With HISS, we obtain for a Mo atom occupying a Sn lattice site in SnTi$_{3}$ (Pm$\bar{3}$m) (1 in 8) a density of states within about 0.4 eV of the Fermi level of 0.756 states/eV per atom.

Calculations on a neutral Ag antisite on the Pt site in GaAgPdPt (P4mm) (32-atom cell) with r2SCAN+SOC yield a density of states within about 0.4 eV of the Fermi level of 0.265 states/eV per atom.

Calculations on SnPdNiHf (F$\bar{4}$3m) with r2SCAN+rVV10 yield a density of states within about 0.4 eV of the Fermi level of 0.443 states/eV per atom and an energy of mixing from HfPd2Sn and HfNi2Sn in the Fm-3m structure of 39.54 meV/atom.

With hybrid DFT (HSE06), we obtain for Sc substituting for Ti in TiRh3 (Pm-3m) (1 in 8) a density of states within about 0.4 eV of the Fermi level of 0.605 states/eV per atom.

With DFT (LDA), we obtain for Mo$_{2}$CaGe$_{2}$C (P4/mmm) a density of states within about 0.4 eV of the Fermi level of 0.506 states/eV per atom.

With optPBE-vdW, we obtain for Hf substituting for Zr in Y4ZrSi3 (P-31m) (1 in 4) a density of states within about 0.4 eV of the Fermi level of 0.762 states/eV per atom.

With HISS+SOC, we obtain for IrO2 (P42/mnm) a density of states within about 0.4 eV of the Fermi level of 0.233 states/eV per atom.

With DFT (r2SCAN), we obtain for a Ga atom occupying a Si lattice site in CsCl-type CoSi (Pm$\bar{3}$m) (1 in 16) a density of states within about 0.4 eV of the Fermi level of 0.351 states/eV per atom, a spin polarisation near the Fermi level of -47.03 %, a net spin moment of the cell of 14.69 μB and a largest spin moment on one atom of 0.974 μB.

With DFT-PBEsol, we obtain for a Ti atom occupying a Ca lattice site in InCu$_{4}$Ca (F$\bar{4}$3m) (1 in 4) a density of states within about 0.4 eV of the Fermi level of 0.401 states/eV per atom.

Calculations on a Pt atom occupying a Fe lattice site in FeScGe (P4/nmm) (1 in 8) with hybrid DFT (HSE06) yield a density of states within about 0.4 eV of the Fermi level of 0.354 states/eV per atom, a spin polarisation near the Fermi level of -38.44 %, a net spin moment of the cell of 20.17 μB and a largest spin moment on one atom of 3.038 μB.

With DFT (r2SCAN), we obtain for a Co atom occupying a Ni lattice site in ZnCuNiSr (R3m) (1 in 8) a density of states within about 0.4 eV of the Fermi level of 0.520 states/eV per atom.

With DFT-PBEsol, we obtain for Sc$_{3}$Si$_{2}$ (P4/mbm) a density of states within about 0.4 eV of the Fermi level of 0.934 states/eV per atom.

With r2SCAN+D3(BJ), we obtain for AlZnAgSc (F$\bar{4}$3m) a density of states within about 0.4 eV of the Fermi level of 0.291 states/eV per atom.

Calculations on Sn5Si2Ge7 (R3m) with DFT-PBEsol yield a density of states within about 0.4 eV of the Fermi level of 0.129 states/eV per atom.

With DFT-PBEsol, we obtain for Ca2Pt3AlGe4 (P-4m2) a density of states within about 0.4 eV of the Fermi level of 0.414 states/eV per atom.

With vdW-DF2, we obtain for an In atom occupying a Ge lattice site in V$_{7}$Ge (Pm$\bar{3}$) (1 in 4) a density of states within about 0.4 eV of the Fermi level of 1.114 states/eV per atom.